DFT results

An In atom (neighbours O at 2.03, 2.07, 2.08 and 2.13 Å; nearest metal In at 3.08 Å; 2.61 Å from the defect) at an O vacancy (charge +2; the missing O was bonded to 1 In and 3 Zn; nearest metals Zn at 1.9 Å, Zn at 2.4 Å, Zn at 2.4 Å, In at 2.6 Å and Zn at 3.1 Å) in amorphous 2:1:2 indium-gallium-zinc oxide was studied in LAK on r2SCAN geometries (remark: such values missed their lab check, which had only other elements; a learned potential made the glass), where its indium-115 quadrupolar coupling C_Q equals 389 MHz and its asymmetry parameter of the nuclear quadrupole interaction equals 0.46.

An In atom (bonded to 6 O; 3.59 Å from the defect) at interstitial H (charge -1; as a hydroxyl; nearest metals Zn at 2.4 Å, Zn at 2.4 Å, Zn at 2.5 Å, Zn at 2.8 Å and In at 2.9 Å) in amorphous 1:1:2 indium-gallium-zinc oxide was studied in DFT (r2SCAN) (remark: such values missed their lab check, which had only other elements; a learned potential made the glass; it may ionize in a larger cell; metals trap two of the electrons, and in HSE06 such forms are almost never as stable as charge +1; includes a lasting rearrangement of the glass), where its indium-115 quadrupolar coupling C_Q equals 130 MHz and its asymmetry parameter of the nuclear quadrupole interaction equals 0.57.

An In atom (bonded to 5 O at 2.03 to 2.18 Å) in amorphous In2O3 (defect-free, quenched sample 6) was studied in DFT (r2SCAN) (remark: such values missed their lab check, which had only other elements; a learned potential made the glass), where its indium-115 quadrupolar coupling C_Q equals 92 MHz and its asymmetry parameter of the nuclear quadrupole interaction equals 0.28.

Within HSE06 on r2SCAN geometries, an In atom (bonded to 6 O at 2.17 to 2.28 Å) in amorphous In-Zn oxide (In:Zn = 5:1) (defect-free, quenched sample 6) (remark: such values missed their lab check, which had only other elements; a learned potential made the glass) is found to have an indium-115 quadrupolar coupling C_Q of 139 MHz.

Within LAK on r2SCAN geometries, an In atom (bonded to 5 O; 3.14 Å from the defect) at an O vacancy holding two H (charge +2; as one H on metal and a hydroxyl; the missing O was bonded to 3 In and 1 Zn; nearest metals In at 2.2 Å, In at 2.4 Å, Zn at 2.5 Å, In at 3.1 Å and In at 3.2 Å) in amorphous 1:3:6 indium-gallium-zinc oxide (remark: such values missed their lab check, which had only other elements; a learned potential made the glass) is found to have an indium-115 quadrupolar coupling C_Q of -187 MHz.

Within HSE06 on r2SCAN geometries, an In atom (with a share of the trapped electrons; neighbours O at 2.13, 2.20 and 2.30 Å; nearest metal In at 2.93 Å; 3.19 Å from the defect) at interstitial H (charge -1; as a hydroxyl; nearest metals Ga at 2.6 Å, Ga at 2.7 Å, In at 2.7 Å, In at 2.8 Å and In at 3.2 Å) in amorphous In-Ga-Zn oxide (In:Ga:Zn = 3:1:1) (remark: such values missed their lab check, which had only other elements; a learned potential made the glass; metals trap two of the electrons, and in HSE06 such forms are almost never as stable as charge +1) is found to have an indium-115 quadrupolar coupling C_Q of -445 MHz and an asymmetry parameter of the nuclear quadrupole interaction of 0.28.

An In atom (bonded to 7 O; to 6 O without the defect; 2.64 Å from the defect) at interstitial H (charge -1; as a hydroxyl; nearest metals Zn at 2.5 Å, In at 2.6 Å, Zn at 2.9 Å, In at 2.9 Å and Zn at 3.4 Å) in amorphous 1:1:4 indium-gallium-zinc oxide was studied in LAK on r2SCAN geometries (remark: such values missed their lab check, which had only other elements; a learned potential made the glass; metals trap two of the electrons, and in HSE06 such forms are almost never as stable as charge +1; includes a lasting rearrangement of the glass), where its indium-115 quadrupolar coupling C_Q equals 133 MHz.

Within HSE06 on r2SCAN geometries, an In atom (neighbours O at 2.08, 2.15, 2.19, 2.42 and 2.61 Å; H at 1.75 Å; nearest metal Ga at 2.99 Å; 1.75 Å from the defect) at interstitial H (charge -1; as H on metal; nearest metals In at 1.7 Å, Ga at 1.8 Å, Ga at 2.5 Å, Zn at 3.1 Å and Ga at 3.4 Å) in amorphous In-Ga-Zn oxide (In:Ga:Zn = 1:2:1) (remark: such values missed their lab check, which had only other elements; a learned potential made the glass; usually not the lowest form at this charge; includes a lasting rearrangement of the glass) is found to have an indium-115 quadrupolar coupling C_Q of -433 MHz and an asymmetry parameter of the nuclear quadrupole interaction of 0.77.

Within DFT (r2SCAN), an In atom (bonded to 5 O at 2.09 to 2.35 Å) in amorphous 10:1:1 indium-gallium-zinc oxide (sample 5, generated by quenching, no defect introduced) (remark: such values missed their lab check, which had only other elements; a learned potential made the glass) is found to have an indium-115 quadrupolar coupling C_Q of -249 MHz and an asymmetry parameter of the nuclear quadrupole interaction of 0.11.

Within LAK on r2SCAN geometries, an In atom (bonded to 6 O; to 7 O without the defect; 2.37 Å from the defect) at an O vacancy with one H 3.4 Å away (charge -1; as H on metal; the missing O was bonded to 3 In and 1 Zn; the metals nearest to the vacant site are Ga at 1.6 Å, In at 1.7 Å, In at 2.4 Å, Zn at 3.0 Å and In at 3.6 Å) in amorphous In-Ga-Zn oxide (In:Ga:Zn = 2:1:1) (remark: such values missed their lab check, which had only other elements; a learned potential made the glass; metals trap two of the electrons, and in HSE06 such forms are almost never as stable as charge +1) is found to have an indium-115 quadrupolar coupling C_Q of 175 MHz.

Within HSE06 on r2SCAN geometries, an In atom (bonded to 6 O; 3.68 Å from the defect) at an O vacancy holding two H (charge 0; as two H on metals; the missing O was bonded to 3 In and 1 Ga; nearest metals In at 2.1 Å, Ga at 2.2 Å, In at 2.4 Å, In at 2.4 Å and Ga at 3.7 Å) in amorphous In-Ga-Zn oxide (In:Ga:Zn = 3:2:1) (remark: such values missed their lab check, which had only other elements; a learned potential made the glass) is found to have an indium-115 quadrupolar coupling C_Q of -174 MHz.

Within HSE06 on r2SCAN geometries, an In atom (bonded to 5 O; 3.69 Å from the defect) at two interstitial H from a split H2 (charge 0; as one H on metal and a hydroxyl; the metals nearest to either H are Zn at 1.7 Å, Zn at 1.7 Å, Zn at 2.3 Å, Ga at 2.4 Å and Ga at 2.6 Å) in amorphous InGaZnO4 of low density (5.53 g/cm³) (remark: such values missed their lab check, which had only other elements; a learned potential made the glass) is found to have an indium-115 quadrupolar coupling C_Q of 169 MHz.

An In atom (bonded to 5 O and 1 H; to 6 O without the defect; 2.08 Å from the defect) at an O vacancy holding two H (charge 0; as two H on metals; the missing O was bonded to 2 In and 2 Zn; nearest metals Zn at 2.0 Å, In at 2.1 Å, Zn at 2.5 Å, In at 2.7 Å and In at 3.4 Å) in amorphous In-Zn-O with In:Zn = 1:1 was studied in LAK on r2SCAN geometries (remark: such values missed their lab check, which had only other elements; a learned potential made the glass; the structure isn't a minimum in HSE06), where its indium-115 quadrupolar coupling C_Q equals 211 MHz.

An In atom (bonded to 6 O; 3.49 Å from the defect) at an O vacancy with one H 3.6 Å away (charge -1; as H on metal; the missing O was bonded to 3 In and 1 Ga; the metals nearest to the vacant site are Zn at 1.5 Å, Ga at 1.6 Å, In at 2.5 Å, Zn at 2.8 Å and Zn at 3.5 Å) in amorphous 3:1:2 indium-gallium-zinc oxide was studied in DFT (r2SCAN) (remark: such values missed their lab check, which had only other elements; a learned potential made the glass; it may ionize in a larger cell; metals trap two of the electrons, and in HSE06 such forms are almost never as stable as charge +1), where its indium-115 quadrupolar coupling C_Q equals -374 MHz and its asymmetry parameter of the nuclear quadrupole interaction equals 0.44.

An In atom (bonded to 6 O; 3.24 Å from the defect) at an O vacancy (charge +2; the missing O was bonded to 1 In and 3 Zn; nearest metals Zn at 2.3 Å, In at 2.3 Å, Zn at 2.6 Å, Zn at 2.7 Å and Zn at 2.7 Å) in amorphous In-Zn-O with In:Zn = 1:3 was studied in HSE06 on r2SCAN geometries (remark: such values missed their lab check, which had only other elements; a learned potential made the glass; the sign means little, as η is near 1), where its indium-115 quadrupolar coupling C_Q equals 195 MHz.

Within DFT (r2SCAN), an In atom (bonded to 5 O at 2.09 to 2.16 Å) in amorphous In-Ga-Zn oxide (In:Ga:Zn = 1:4:1) (defect-free, quenched sample 8) (remark: such values missed their lab check, which had only other elements; a learned potential made the glass) is found to have an indium-115 quadrupolar coupling C_Q of 120 MHz and an asymmetry parameter of the nuclear quadrupole interaction of 0.62.

Within DFT (r2SCAN), an In atom (with a share of the trapped electrons; neighbours O at 2.19, 2.22, 2.23 and 2.23 Å; nearest metal Zn at 3.05 Å; 2.12 Å from the defect) at an O vacancy (charge 0; the missing O was bonded to 1 In and 3 Zn; nearest metals In at 2.1 Å, Zn at 2.2 Å, Zn at 2.5 Å, Zn at 2.7 Å and Zn at 3.1 Å) in amorphous In-Zn-O with In:Zn = 1:5 (remark: such values missed their lab check, which had only other elements; a learned potential made the glass; it may ionize in a larger cell) is found to have an indium-115 quadrupolar coupling C_Q of 92 MHz and an asymmetry parameter of the nuclear quadrupole interaction of 0.44.

Within DFT (r2SCAN), an In atom (bonded to 6 O at 2.10 to 2.58 Å) in amorphous 4:1:1 indium-gallium-zinc oxide (sample 6, generated by quenching, no defect introduced) (remark: such values missed their lab check, which had only other elements; a learned potential made the glass) is found to have an indium-115 quadrupolar coupling C_Q of 259 MHz and an asymmetry parameter of the nuclear quadrupole interaction of 0.82.

An In atom (bonded to 6 O; 3.48 Å from the defect) at interstitial H (charge -1; as H on metal; nearest metals Zn at 1.7 Å, Zn at 1.8 Å, Zn at 2.9 Å, Zn at 2.9 Å and In at 3.1 Å) in amorphous 5:1:6 indium-gallium-zinc oxide was studied in LAK on r2SCAN geometries (remark: such values missed their lab check, which had only other elements; a learned potential made the glass; usually not the lowest form at this charge), where its indium-115 quadrupolar coupling C_Q equals 139 MHz.

An In atom (bonded to 6 O; 3.68 Å from the defect) at an O vacancy (charge +2; the missing O was bonded to 4 In; nearest metals In at 2.3 Å, In at 2.4 Å, In at 2.5 Å, In at 2.8 Å and Zn at 3.4 Å) in amorphous In-Zn-O with In:Zn = 2:1 was studied in DFT (r2SCAN) (remark: such values missed their lab check, which had only other elements; a learned potential made the glass), where its indium-115 quadrupolar coupling C_Q equals -265 MHz and its asymmetry parameter of the nuclear quadrupole interaction equals 0.74.

Within DFT (r2SCAN), an In atom (bonded to 5 O; to 6 O without the defect; 2.77 Å from the defect) at interstitial H (charge +1; as a hydroxyl; nearest metals In at 2.3 Å, In at 2.5 Å, In at 2.8 Å, In at 2.8 Å and In at 2.8 Å) in amorphous In-Ga-O with In:Ga = 2:1 (remark: such values missed their lab check, which had only other elements; a learned potential made the glass) is found to have an indium-115 quadrupolar coupling C_Q of -286 MHz and an asymmetry parameter of the nuclear quadrupole interaction of 0.51.

Within LAK on r2SCAN geometries, an In atom (bonded to 6 O; 3.94 Å from the defect) at an O vacancy with one H 3.0 Å away (charge -1; as H on metal; the missing O was bonded to 1 Ga and 2 Zn; the metals nearest to the vacant site are Ga at 1.6 Å, Zn at 1.7 Å, Zn at 2.0 Å, Zn at 3.0 Å and Zn at 3.2 Å) in amorphous In-Ga-Zn oxide (In:Ga:Zn = 5:1:3) (remark: such values missed their lab check, which had only other elements; a learned potential made the glass; it may ionize in a larger cell; metals trap two of the electrons, and in HSE06 such forms are almost never as stable as charge +1; the sign means little, as η is near 1) is found to have an indium-115 quadrupolar coupling C_Q of 192 MHz.

An In atom (bonded to 5 O; 3.63 Å from the defect) at interstitial H (charge +1; as a hydroxyl; nearest metals In at 2.6 Å, Ga at 2.6 Å, Ga at 2.7 Å, In at 2.9 Å and In at 2.9 Å) in amorphous In-Ga-O with In:Ga = 3:1 was studied in LAK on r2SCAN geometries (remark: such values missed their lab check, which had only other elements; a learned potential made the glass; the sign means little, as η is near 1), where its indium-115 quadrupolar coupling C_Q equals -260 MHz.

Within HSE06 on r2SCAN geometries, an In atom (bonded to 5 O; 3.20 Å from the defect) at interstitial H (charge +1; as a hydroxyl; nearest metals Ga at 2.4 Å, In at 2.6 Å, Ga at 3.1 Å, Ga at 3.2 Å and In at 3.2 Å) in amorphous In-Ga oxide (In:Ga = 1:2) (remark: such values missed their lab check, which had only other elements; a learned potential made the glass; includes a lasting rearrangement of the glass) is found to have an indium-115 quadrupolar coupling C_Q of 171 MHz.